Computed values

formula  system  method  shortest distance from the molecule's Hf to an inhibitor's H [angstrom]  height of the precursor Hf atom above the topmost heavy atom of the undisturbed layer [angstrom]  net Bader charge of the adsorbed molecule [e]
clean (0001) facet of Ru  tetrakis(tert-butoxo)hafnium adsorbed on a full inhibitor layer of 3-hexyne (bound by hexyne → C6H9* + ½ H2; 3.2 per nm²), slab cell with a surface area of 1.57 nm²  r2SCAN+rVV10  3.20  3.3  0.01